At the r2SCAN+rVV10 level, a free-standing (101) film of 16 cation layers cut from polar orthorhombic (Pca21) Hf0.5Zr0.5O2 (polar axis c, Hf and Zr in alternate planes, bare) (remark: not checked against measurements; it may have no barrier to the lower form; only metastable) shows an effective coordination number in cation layer 7 (counted from the polarization's positive face) of 6.5, an effective coordination number in cation layer 8 (counted from the polarization's positive face) of 6.5, an effective coordination number in cation layer 9 (counted from the polarization's positive face) of 6.5, an effective coordination number in cation layer 10 (counted from the polarization's positive face) of 6.5, an effective coordination number in cation layer 11 (counted from the polarization's positive face) of 6.5 and an effective coordination number in cation layer 12 (counted from the polarization's positive face) of 6.4.
According to r2SCAN+rVV10, a slab model of the orthorhombic Pca21 HfO2 (011) surface (free-standing, 12 cation layers) (polar axis c, with 1 × (OH⁻ added on the positive face and H⁺ added on the negative face) per 37 Å² cell) (remark: not checked against measurements) has an effective coordination number in cation layer 7 (counted from the polarization's positive face) of 6.8, an effective coordination number in cation layer 8 (counted from the polarization's positive face) of 6.8, an effective coordination number in cation layer 9 (counted from the polarization's positive face) of 6.8, an effective coordination number in cation layer 10 (counted from the polarization's positive face) of 6.7, an effective coordination number in cation layer 11 (counted from the polarization's positive face) of 6.9 and an effective coordination number in cation layer 12 (counted from the polarization's positive face) of 5.3.